the niobium tungsten boride NbW2B4 (space group Immm) was studied in DFT (r2SCAN), where its nearest neighbours (B–B) equals 1.83 Å, its nearest neighbours (W–B) equals 2.31 Å and its nearest neighbours (Nb–B) equals 2.41 Å.
Within DFT (r2SCAN), Au3Cd5 (space group I4/mcm) is found to have a nearest neighbours (Au–Au) of 2.71 Å, a nearest neighbours (Cd–Cd) of 2.71 Å and a nearest neighbours (Au–Cd) of 2.83 Å.
Within r²SCAN+rVV10, the cesium plutonium bromide Cs2PuBr6 (space group Fm-3m) is found to have a nearest neighbours (Pu–Br) of 2.75 Å and a nearest neighbours (Cs–Br) of 3.87 Å.
C2H5N4O3PZn (space group P2_1/c) was studied in r²SCAN+rVV10, where its nearest neighbours (N–H) equals 1.01 Å, its nearest neighbours (C–N) equals 1.17 Å, its nearest neighbours (P–H) equals 1.40 Å, its nearest neighbours (P–O) equals 1.53 Å and its nearest neighbours (Zn–N) equals 1.92 Å.
the titanium iridium carbide Ti6IrC4 (space group Cmcm) was studied in DFT (r2SCAN), where its nearest neighbours (Ti–C) equals 2.06 Å and its nearest neighbours (Ti–Ir) equals 2.48 Å.
C9H16Cl2NO8Pr (space group P-1) was studied in r²SCAN+rVV10, where its nearest neighbours (H–O) equals 0.97 Å, its nearest neighbours (H–C) equals 1.08 Å, its nearest neighbours (C–O) equals 1.25 Å, its nearest neighbours (N–C) equals 1.35 Å, its nearest neighbours (H–Cl) equals 2.05 Å and its nearest neighbours (Pr–O) equals 2.44 Å.
NaSc2PaO6 (space group R3) was studied in DFT (r2SCAN), where its nearest neighbours (Sc–O) equals 2.06 Å, its nearest neighbours (Pa–O) equals 2.19 Å and its nearest neighbours (Na–O) equals 2.38 Å.
the Ni-Pt-Zn compound Ni4Pt5Zn (space group P4/mmm) was studied in DFT (r2SCAN), where its nearest neighbours (Ni–Pt) equals 2.62 Å and its nearest neighbours (Pt–Zn) equals 2.68 Å.
YSbO4 (space group P2_1/c) was studied in DFT (r2SCAN), where its nearest neighbours (Sb–O) equals 1.94 Å and its nearest neighbours (Y–O) equals 2.21 Å.
the cesium strontium uranium selenide Cs3Sr2USe6 (space group C2/m) was studied in r²SCAN+rVV10, where its nearest neighbours (U–Se) equals 2.78 Å, its nearest neighbours (Sr–Se) equals 3.10 Å and its nearest neighbours (Cs–Se) equals 3.54 Å.
Within r²SCAN+U, ThPuBr6 (space group R-3) is found to have a nearest neighbours (Th–Br) of 2.86 Å and a nearest neighbours (Pu–Br) of 3.02 Å.
the Mg-Co-Sn compound MgCoSn (space group Pnma) was studied in DFT (r2SCAN), where its nearest neighbours (Co–Sn) equals 2.53 Å and its nearest neighbours (Mg–Co) equals 2.66 Å.
Rb2Mg3NbF12 (space group R-3m) was studied in DFT (r2SCAN), where its nearest neighbours (Mg–F) equals 1.93 Å, its nearest neighbours (Nb–F) equals 1.98 Å and its nearest neighbours (Rb–F) equals 2.98 Å.
LuNi2SiH (space group Cmcm) was studied in DFT (r2SCAN), where its nearest neighbours (Ni–H) equals 1.67 Å, its nearest neighbours (Ni–Si) equals 2.31 Å and its nearest neighbours (Lu–H) equals 2.54 Å.
Within r²SCAN+U, the sodium cobalt oxide Na4Co7O14 (space group P-6) is found to have a nearest neighbours (Co–O) of 1.85 Å and a nearest neighbours (Na–O) of 2.27 Å.
Within DFT (r2SCAN), the Nb-W-Mo compound NbW2Mo8 (space group C2/m) is found to have a nearest neighbours (Mo–Mo) of 2.71 Å, a nearest neighbours (W–Mo) of 2.73 Å and a nearest neighbours (Nb–Mo) of 2.75 Å.